Simulation summary

[LAK on r²SCAN geometries] amorphous InGaZnO4 (cooled at 3 K/ps), Ga atom (bonded to 5 O; to 4 O without the defect; 3.33 Å from the defect) at an O vacancy holding one H (charge +1; as H on metal; the missing O was bonded to 2 In and 1 Zn; nearest metals Zn at 1.8 Å, In at 2.1 Å, In at 2.1 Å, Ga at 3.3 Å and Zn at 3.5 Å) (remark: such values missed their lab check; a learned potential made the glass): quadrupole coupling C_Q of ⁷¹Ga = -12.5 MHz